Calculated properties

am-Ga$_2$O$_3$, Ga atom (neighbours O at 1.84, 1.86 and 1.91 Å; nearest metal Ga at 3.00 Å; 1.6 Å from the defect) with the most spin in its sphere at an O vacancy (charge +1; the missing O was bonded to 3 Ga; nearest metals Ga at 1.6 Å, Ga at 1.9 Å, Ga at 2.3 Å, Ga at 3.0 Å and Ga at 3.7 Å) by LAK on r²SCAN geometries (remark: a learned potential made the glass; this form is never the stable one in HSE06) → s-channel spin population in the atom's projector augmented-wave sphere 0.108 electrons, p-electron spin moment of the atom within its PAW sphere 0.117 electrons, d-projected spin population within the atomic PAW sphere 0.007 electrons
amorphous In-Zn oxide (In:Zn = 1:5), Zn atom (neighbours O at 1.96, 1.98, 2.01 and 2.12 Å; H at 1.76 Å; nearest metal Zn at 2.68 Å; 1.76 Å from the defect) at interstitial H (charge 0; as H on metal; nearest metals Zn at 1.7 Å, Zn at 1.8 Å, Zn at 2.9 Å, Zn at 3.2 Å and Zn at 3.2 Å) by HSE06 on r²SCAN geometries (remark: a learned potential made the glass; this form is never the stable one in HSE06) → s-channel spin population in the atom's projector augmented-wave sphere -0.010 electrons, p-electron spin moment of the atom within its PAW sphere 0.000 electrons, d-projected spin population within the atomic PAW sphere 0.063 electrons
amorphous In-Ga-Zn oxide (In:Ga:Zn = 2:3:1), Ga atom (neighbours O at 1.84, 1.85 and 1.96 Å; nearest metal Ga at 2.88 Å; 1.8 Å from the defect) with the most spin in its sphere at an O vacancy (charge +1; the missing O was bonded to 1 In and 2 Ga; nearest metals Ga at 1.8 Å, In at 2.3 Å, Ga at 2.6 Å, Ga at 3.4 Å and Ga at 3.8 Å) by LAK on r²SCAN geometries (remark: a learned potential made the glass; this form is never the stable one in HSE06) → s-channel spin population in the atom's projector augmented-wave sphere 0.128 electrons, p-electron spin moment of the atom within its PAW sphere 0.097 electrons, d-projected spin population within the atomic PAW sphere 0.002 electrons
amorphous indium-gallium oxide (2:1 In:Ga), Ga atom (neighbours O at 1.83, 1.84 and 1.86 Å; nearest metal Ga at 3.20 Å; 1.77 Å from the defect) with the most spin in its sphere at an O vacancy (charge +1; the missing O was bonded to 1 In and 2 Ga; nearest metals Ga at 1.8 Å, Ga at 2.1 Å, In at 2.3 Å, In at 3.1 Å and In at 3.5 Å) by HSE06 on r²SCAN geometries (remark: a learned potential made the glass; it may ionize in a larger cell; this form is never the stable one in HSE06) → s-channel spin population in the atom's projector augmented-wave sphere 0.079 electrons, p-electron spin moment of the atom within its PAW sphere 0.087 electrons, d-projected spin population within the atomic PAW sphere 0.011 electrons
amorphous phase of In-Ga-Zn-O with 4:1:1 cation stoichiometry, In atom (neighbours O at 2.09, 2.10, 2.12, 2.17 and 2.33 Å; nearest metal Ga at 3.14 Å; 2.46 Å from the defect) at an O vacancy (charge +1; the missing O was bonded to 3 In and 2 Zn; nearest metals In at 2.4 Å, Zn at 2.4 Å, In at 2.5 Å, Zn at 2.5 Å and In at 2.6 Å) by LAK on r²SCAN geometries (remark: a learned potential made the glass; it may ionize in a larger cell; this form is never the stable one in HSE06) → s-channel spin population in the atom's projector augmented-wave sphere 0.005 electrons, p-electron spin moment of the atom within its PAW sphere 0.000 electrons, d-projected spin population within the atomic PAW sphere 0.002 electrons
amorphous phase of In-Ga-Zn-O with 1:1:2 cation stoichiometry, In atom (neighbours O at 2.04, 2.10, 2.10, 2.25 and 2.37 Å; nearest metal Ga at 2.97 Å; 2.33 Å from the defect) at an O vacancy (charge +1; the missing O was bonded to 1 In and 2 Ga; nearest metals Ga at 1.8 Å, Ga at 1.8 Å, In at 2.3 Å, Zn at 3.1 Å and Ga at 3.4 Å) by HSE06 on r²SCAN geometries (remark: a learned potential made the glass; this form is never the stable one in HSE06) → s-channel spin population in the atom's projector augmented-wave sphere 0.000 electrons, p-electron spin moment of the atom within its PAW sphere 0.003 electrons, d-projected spin population within the atomic PAW sphere 0.005 electrons
amorphous InGaZnO4, In atom (neighbours O at 2.03, 2.12 and 2.21 Å; nearest metal Ga at 3.00 Å; 3.94 Å from the defect) with the most spin in its sphere at an O vacancy holding one H (charge 0; as H on metal; the missing O was bonded to 3 In and 1 Zn; nearest metals In at 2.1 Å, Zn at 2.3 Å, In at 2.5 Å, In at 2.8 Å and Ga at 3.0 Å) by LAK on r²SCAN geometries (remark: a learned potential made the glass; this form is never the stable one in HSE06) → s-channel spin population in the atom's projector augmented-wave sphere 0.214 electrons, p-electron spin moment of the atom within its PAW sphere 0.100 electrons, d-projected spin population within the atomic PAW sphere -0.008 electrons
amorphous gallium-zinc oxide (5:1 Ga:Zn), Ga atom (neighbours O at 1.83, 1.83, 1.89 and 1.92 Å; nearest metal Zn at 2.85 Å; 4.58 Å from the defect) at an O vacancy holding one H (charge 0; as H on metal; the missing O was bonded to 3 Ga; nearest metals Ga at 1.3 Å, Ga at 1.7 Å, Ga at 2.8 Å, Ga at 3.3 Å and Ga at 3.5 Å) by LAK on r²SCAN geometries (remark: a learned potential made the glass; this form is never the stable one in HSE06) → s-channel spin population in the atom's projector augmented-wave sphere 0.004 electrons, p-electron spin moment of the atom within its PAW sphere 0.005 electrons, d-projected spin population within the atomic PAW sphere 0.001 electrons
amorphous phase of In-Ga-Zn-O with 2:1:2 cation stoichiometry, Ga atom (neighbours O at 1.84, 1.85 and 1.89 Å; nearest metal Zn at 3.12 Å; 1.8 Å from the defect) with the most spin in its sphere at an O vacancy (charge +1; the missing O was bonded to 2 In, 1 Ga and 1 Zn; nearest metals Ga at 1.8 Å, Zn at 1.9 Å, In at 2.7 Å, In at 2.8 Å and Zn at 3.3 Å) by LAK on r²SCAN geometries (remark: a learned potential made the glass; this form is never the stable one in HSE06) → s-channel spin population in the atom's projector augmented-wave sphere 0.047 electrons, p-electron spin moment of the atom within its PAW sphere 0.060 electrons, d-projected spin population within the atomic PAW sphere 0.011 electrons
amorphous In-Ga-Zn oxide (In:Ga:Zn = 1:3:2), O atom (neighbours Ga at 1.83 Å (which has 4 O), Ga at 1.87 Å (4 O), Zn at 2.02 Å (4 O); 1.45 Å from the defect) at an O vacancy (charge +1; the missing O was bonded to 2 Ga and 1 Zn; nearest metals Ga at 1.6 Å, Zn at 1.9 Å, Ga at 2.5 Å, Ga at 3.0 Å and In at 3.5 Å) by r2SCAN (remark: a learned potential made the glass; it may ionize in a larger cell; this form is never the stable one in HSE06) → s-channel spin population in the atom's projector augmented-wave sphere 0.012 electrons, p-electron spin moment of the atom within its PAW sphere 0.039 electrons
amorphous gallium-zinc oxide (1:5 Ga:Zn), O atom (neighbours Zn at 1.91 Å (which has 3 O), Zn at 1.93 Å (3 O), Zn at 2.01 Å (3 O), Zn at 2.03 Å (4 O); 2.99 Å from the defect) at an O vacancy (charge +1; the missing O was bonded to 5 Zn; nearest metals Zn at 2.2 Å, Zn at 2.2 Å, Zn at 2.3 Å, Zn at 2.4 Å and Zn at 2.7 Å) by r2SCAN (remark: a learned potential made the glass; it may ionize in a larger cell; this form is never the stable one in HSE06) → s-channel spin population in the atom's projector augmented-wave sphere 0.009 electrons, p-electron spin moment of the atom within its PAW sphere 0.039 electrons
amorphous In-Ga-Zn oxide (In:Ga:Zn = 2:1:1), In atom (neighbours O at 2.06, 2.13, 2.14, 2.19 and 2.24 Å; nearest metal Zn at 2.99 Å; 4.34 Å from the defect) at an O vacancy holding two H (charge +1; as two H on metals; the missing O was bonded to 1 In, 1 Ga and 2 Zn; nearest metals In at 1.8 Å, Zn at 2.2 Å, Zn at 2.2 Å, Ga at 2.3 Å and Zn at 3.5 Å) by HSE06 on r²SCAN geometries (remark: a learned potential made the glass; the structure isn't a minimum in HSE06; this form is never the stable one in HSE06) → s-channel spin population in the atom's projector augmented-wave sphere -0.001 electrons, p-electron spin moment of the atom within its PAW sphere 0.000 electrons, d-projected spin population within the atomic PAW sphere 0.001 electrons
amorphous In-Ga-Zn oxide (In:Ga:Zn = 3:1:2), H atom (neighbours In at 2.40 Å (which has 5 O); nearest O at 2.40 and 2.58 Å) with the most spin in its sphere at interstitial H (charge 0; as H on metal; nearest metals In at 2.4 Å, Zn at 2.7 Å, Zn at 2.8 Å, Zn at 3.0 Å and In at 3.1 Å) by r2SCAN (remark: a learned potential made the glass; the structure isn't a minimum in HSE06; this form is never the stable one in HSE06) → s-channel spin population in the atom's projector augmented-wave sphere 0.339 electrons
amorphous indium-gallium oxide (1:1 In:Ga), In atom (neighbours O at 2.13, 2.14, 2.14, 2.15, 2.21 and 2.42 Å; nearest metal Ga at 2.93 Å; 4.98 Å from the defect) at an O vacancy (charge +1; the missing O was bonded to 1 In and 2 Ga; nearest metals Ga at 1.7 Å, In at 1.9 Å, Ga at 2.5 Å, Ga at 3.3 Å and In at 3.4 Å) by r2SCAN (remark: a learned potential made the glass; this form is never the stable one in HSE06) → s-channel spin population in the atom's projector augmented-wave sphere 0.002 electrons, p-electron spin moment of the atom within its PAW sphere 0.001 electrons, d-projected spin population within the atomic PAW sphere 0.001 electrons
amorphous phase of In-Ga-Zn-O with 4:2:3 cation stoichiometry, In atom (neighbours O at 2.06, 2.12, 2.15, 2.18 and 2.57 Å; nearest metal Ga at 3.08 Å; 2.17 Å from the defect) at an O vacancy (charge +1; the missing O was bonded to 3 In; nearest metals In at 1.9 Å, In at 2.2 Å, In at 2.3 Å, Ga at 3.0 Å and Zn at 3.1 Å) by HSE06 on r²SCAN geometries (remark: a learned potential made the glass; it may ionize in a larger cell; this form is never the stable one in HSE06) → s-channel spin population in the atom's projector augmented-wave sphere 0.024 electrons, p-electron spin moment of the atom within its PAW sphere 0.017 electrons, d-projected spin population within the atomic PAW sphere 0.005 electrons
amorphous In-Ga oxide (In:Ga = 1:5), Ga atom (neighbours O at 1.87, 1.87, 1.88 and 1.96 Å; nearest metal Ga at 2.92 Å; 3.53 Å from the defect) at an O vacancy holding one H (charge 0; as H on metal; the missing O was bonded to 3 Ga; nearest metals Ga at 1.7 Å, Ga at 1.8 Å, Ga at 2.2 Å, Ga at 3.4 Å and Ga at 3.5 Å) by r2SCAN (remark: a learned potential made the glass; it may ionize in a larger cell; this form is never the stable one in HSE06) → s-channel spin population in the atom's projector augmented-wave sphere 0.034 electrons, p-electron spin moment of the atom within its PAW sphere 0.033 electrons, d-projected spin population within the atomic PAW sphere 0.010 electrons
amorphous indium-zinc oxide (1:3 In:Zn), Zn atom (neighbours O at 1.94, 1.95, 2.03 and 2.04 Å; H at 1.85 Å; nearest metal In at 2.85 Å; 1.85 Å from the defect) at interstitial H (charge 0; as H on metal; nearest metals Zn at 1.8 Å, Zn at 2.0 Å, In at 2.3 Å, In at 3.0 Å and Zn at 3.1 Å) by HSE06 on r²SCAN geometries (remark: a learned potential made the glass; the structure isn't a minimum in HSE06; this form is never the stable one in HSE06) → s-channel spin population in the atom's projector augmented-wave sphere -0.009 electrons, p-electron spin moment of the atom within its PAW sphere -0.003 electrons, d-projected spin population within the atomic PAW sphere 0.042 electrons
amorphous gallium-zinc oxide (1:2 Ga:Zn), Zn atom (neighbours O at 1.91, 1.94, 2.03 and 2.03 Å; nearest metal Zn at 2.95 Å; 5.06 Å from the defect) at an O vacancy holding one H (charge 0; as H on metal; the missing O was bonded to 1 Ga and 2 Zn; nearest metals Zn at 1.4 Å, Zn at 2.0 Å, Ga at 2.6 Å, Ga at 3.2 Å and Zn at 3.5 Å) by HSE06 on r²SCAN geometries (remark: a learned potential made the glass; this form is never the stable one in HSE06) → s-channel spin population in the atom's projector augmented-wave sphere 0.002 electrons, p-electron spin moment of the atom within its PAW sphere 0.003 electrons, d-projected spin population within the atomic PAW sphere 0.002 electrons
amorphous phase of In-Ga-Zn-O with 10:1:1 cation stoichiometry, In atom (neighbours O at 2.11, 2.12, 2.13 and 2.15 Å; nearest metal In at 3.32 Å; 2.16 Å from the defect) with the most spin in its sphere at an O vacancy (charge +1; the missing O was bonded to 4 In; nearest metals In at 2.2 Å, In at 2.3 Å, In at 2.4 Å and In at 2.7 Å) by r2SCAN (remark: a learned potential made the glass; it may ionize in a larger cell; this form is never the stable one in HSE06) → s-channel spin population in the atom's projector augmented-wave sphere 0.063 electrons, p-electron spin moment of the atom within its PAW sphere 0.043 electrons, d-projected spin population within the atomic PAW sphere 0.004 electrons
amorphous phase of In-Ga-Zn-O with 1:4:1 cation stoichiometry, In atom (neighbours O at 2.00, 2.03, 2.08, 2.36 and 2.45 Å; nearest metal Ga at 3.01 Å; 4.17 Å from the defect) at interstitial H (charge 0; as H on metal; nearest metals Zn at 1.7 Å, Zn at 1.8 Å, Ga at 2.9 Å, Ga at 3.0 Å and In at 3.1 Å) by r2SCAN (remark: a learned potential made the glass; the structure isn't a minimum in HSE06; this form is never the stable one in HSE06) → s-channel spin population in the atom's projector augmented-wave sphere -0.001 electrons, p-electron spin moment of the atom within its PAW sphere 0.000 electrons, d-projected spin population within the atomic PAW sphere 0.001 electrons
amorphous indium-zinc oxide (1:2 In:Zn), In atom (neighbours O at 2.10, 2.16, 2.20 and 2.37 Å; nearest metal Zn at 2.94 Å; 1.84 Å from the defect) with the most spin in its sphere at an O vacancy (charge +1; the missing O was bonded to 2 In and 2 Zn; nearest metals In at 1.8 Å, Zn at 2.0 Å, In at 2.6 Å, Zn at 3.0 Å and Zn at 3.0 Å) by HSE06 on r²SCAN geometries (remark: a learned potential made the glass; this form is never the stable one in HSE06) → s-channel spin population in the atom's projector augmented-wave sphere 0.106 electrons, p-electron spin moment of the atom within its PAW sphere 0.078 electrons, d-projected spin population within the atomic PAW sphere 0.009 electrons
amorphous Ga-Zn oxide (Ga:Zn = 2:1), O atom (neighbours Ga at 1.85 Å (which has 3 O), Ga at 1.97 Å (5 O), Zn at 2.06 Å (4 O), Ga at 2.17 Å (5 O); 3.34 Å from the defect) at an O vacancy (charge +1; the missing O was bonded to 2 Ga and 2 Zn; nearest metals Ga at 1.8 Å, Zn at 2.1 Å, Ga at 2.4 Å, Zn at 2.5 Å and Ga at 3.4 Å) by LAK on r²SCAN geometries (remark: a learned potential made the glass; this form is never the stable one in HSE06) → s-channel spin population in the atom's projector augmented-wave sphere 0.006 electrons, p-electron spin moment of the atom within its PAW sphere 0.053 electrons
amorphous phase of In-Ga-Zn-O with 1:3:6 cation stoichiometry, O atom (neighbours Ga at 1.86 Å (which has 3 O), Zn at 2.02 Å (4 O), Zn at 2.10 Å (4 O), Zn at 2.16 Å (5 O); 3.2 Å from the defect) at an O vacancy (charge +1; the missing O was bonded to 1 Ga and 2 Zn; nearest metals Zn at 1.6 Å, Ga at 1.8 Å, Zn at 2.4 Å, Zn at 2.6 Å and Ga at 2.8 Å) by r2SCAN (remark: a learned potential made the glass; this form is never the stable one in HSE06) → s-channel spin population in the atom's projector augmented-wave sphere 0.003 electrons, p-electron spin moment of the atom within its PAW sphere 0.057 electrons
amorphous In-Ga-Zn oxide (In:Ga:Zn = 5:1:6), H atom (neighbours Ga at 1.78 Å (which has 4 O); nearest O at 1.94 and 2.50 Å) at interstitial H (charge 0; as H on metal; nearest metals Ga at 1.8 Å, Zn at 2.6 Å, Zn at 2.7 Å, Ga at 2.7 Å and In at 3.1 Å) by HSE06 on r²SCAN geometries (remark: a learned potential made the glass; this form is never the stable one in HSE06) → s-channel spin population in the atom's projector augmented-wave sphere 0.233 electrons
amorphous indium-zinc oxide (2:1 In:Zn), In atom (neighbours O at 2.07, 2.10, 2.11 and 2.33 Å; nearest metal In at 3.09 Å; 2.16 Å from the defect) at an O vacancy holding one H (charge 0; as H on metal; the missing O was bonded to 4 In; nearest metals In at 2.0 Å, In at 2.2 Å, In at 2.2 Å, In at 2.7 Å and Zn at 3.6 Å) by r2SCAN (remark: a learned potential made the glass; it may ionize in a larger cell; this form is never the stable one in HSE06) → s-channel spin population in the atom's projector augmented-wave sphere 0.039 electrons, p-electron spin moment of the atom within its PAW sphere 0.034 electrons, d-projected spin population within the atomic PAW sphere 0.007 electrons
amorphous phase of In-Ga-Zn-O with 3:2:1 cation stoichiometry, In atom (neighbours O at 2.13, 2.16, 2.20, 2.21, 2.23 and 2.36 Å; nearest metal Ga at 3.16 Å; 2.63 Å from the defect) at interstitial H (charge 0; as H on metal; nearest metals Ga at 1.9 Å, In at 2.4 Å, In at 2.5 Å, In at 2.6 Å and Ga at 2.9 Å) by HSE06 on r²SCAN geometries (remark: a learned potential made the glass; this form is never the stable one in HSE06) → s-channel spin population in the atom's projector augmented-wave sphere -0.002 electrons, p-electron spin moment of the atom within its PAW sphere -0.003 electrons, d-projected spin population within the atomic PAW sphere -0.001 electrons
amorphous phase of In-Ga-Zn-O with 3:1:1 cation stoichiometry, O atom (neighbours Ga at 1.89 Å (which has 4 O), In at 2.04 Å (5 O), In at 2.06 Å (3 O); 2.52 Å from the defect) at an O vacancy holding one H (charge 0; as H on metal; the missing O was bonded to 4 In; nearest metals In at 2.1 Å, In at 2.1 Å, In at 2.6 Å, In at 2.6 Å and In at 2.9 Å) by LAK on r²SCAN geometries (remark: a learned potential made the glass; it may ionize in a larger cell; this form is never the stable one in HSE06) → s-channel spin population in the atom's projector augmented-wave sphere 0.004 electrons, p-electron spin moment of the atom within its PAW sphere 0.063 electrons
amorphous phase of In-Ga-Zn-O with 1:1:4 cation stoichiometry, In atom (neighbours O at 2.07, 2.12, 2.20, 2.25, 2.39 and 2.57 Å; nearest metal Zn at 3.11 Å; 3.91 Å from the defect) at an O vacancy holding two H (charge +1; as two H on metals; the missing O was bonded to 2 In and 2 Zn; nearest metals Zn at 2.0 Å, In at 2.0 Å, Zn at 2.2 Å, In at 2.9 Å and Ga at 3.0 Å) by HSE06 on r²SCAN geometries (remark: a learned potential made the glass; the structure isn't a minimum in HSE06; this form is never the stable one in HSE06) → s-channel spin population in the atom's projector augmented-wave sphere -0.002 electrons, p-electron spin moment of the atom within its PAW sphere -0.001 electrons, d-projected spin population within the atomic PAW sphere 0.001 electrons
amorphous gallium-zinc oxide (1:1 Ga:Zn), H atom (neighbours Ga at 1.61 Å (which has 3 O), Zn at 1.68 Å (3 O); nearest O at 2.57 and 2.73 Å) at an O vacancy holding one H (charge 0; as H on metal; the missing O was bonded to 2 Ga and 1 Zn; nearest metals Ga at 1.6 Å, Ga at 2.0 Å, Zn at 2.2 Å, Ga at 3.3 Å and Ga at 3.5 Å) by r2SCAN (remark: a learned potential made the glass; it may ionize in a larger cell; this form is never the stable one in HSE06) → s-channel spin population in the atom's projector augmented-wave sphere 0.020 electrons
amorphous indium-gallium oxide (1:2 In:Ga), O atom (neighbours Ga at 1.83 Å (which has 4 O), In at 2.09 Å (4 O), Ga at 2.11 Å (5 O); 2.02 Å from the defect) at an O vacancy (charge +1; the missing O was bonded to 1 In and 2 Ga; nearest metals In at 1.9 Å, Ga at 1.9 Å, Ga at 2.3 Å, Ga at 3.1 Å and Ga at 3.7 Å) by HSE06 on r²SCAN geometries (remark: a learned potential made the glass; this form is never the stable one in HSE06) → s-channel spin population in the atom's projector augmented-wave sphere 0.007 electrons, p-electron spin moment of the atom within its PAW sphere 0.057 electrons
amorphous phase of In-Ga-Zn-O with 2:1:3 cation stoichiometry, In atom (neighbours O at 2.04, 2.11, 2.12, 2.15 and 2.26 Å; nearest metal Ga at 2.93 Å; 4.78 Å from the defect) at an O vacancy (charge +1; the missing O was bonded to 2 In and 1 Zn; nearest metals In at 2.1 Å, In at 2.3 Å, Zn at 2.3 Å, In at 3.0 Å and In at 3.2 Å) by LAK on r²SCAN geometries (remark: a learned potential made the glass; this form is never the stable one in HSE06) → s-channel spin population in the atom's projector augmented-wave sphere 0.004 electrons, p-electron spin moment of the atom within its PAW sphere 0.003 electrons, d-projected spin population within the atomic PAW sphere 0.001 electrons
amorphous indium-gallium oxide (3:1 In:Ga), O atom (neighbours In at 2.04 Å (which has 5 O), In at 2.14 Å (6 O), In at 2.17 Å (5 O); 5.48 Å from the defect) at an O vacancy holding one H (charge 0; as H on metal; the missing O was bonded to 2 In and 2 Ga; nearest metals Ga at 2.0 Å, In at 2.3 Å, Ga at 2.4 Å, In at 2.4 Å and Ga at 3.4 Å) by LAK on r²SCAN geometries (remark: a learned potential made the glass; it may ionize in a larger cell; this form is never the stable one in HSE06) → s-channel spin population in the atom's projector augmented-wave sphere 0.007 electrons, p-electron spin moment of the atom within its PAW sphere 0.049 electrons